First-principles data

| Crystal | Symmetry | Method | Binding energy of the lowest singlet exciton by the Bethe-Salpeter equation [eV] | Height of the first bright exciton above the lowest singlet [meV] | Separation of the lowest singlet from the first that isn't dark [meV] | Total oscillator strength of the first bright exciton [per nm³] | Best-polarised oscillator strength of the first bright exciton [per nm³] | Height of the lowest singlet exciton above the lowest triplet [meV] |
|---|---|---|---|---|---|---|---|---|
| CsRbCl2 | P4/mmm | the Bethe-Salpeter equation (on r2SCAN's bands) | 0.942 | 0.000 | 0.000 | 3.69 | 5.5 | 146.0 |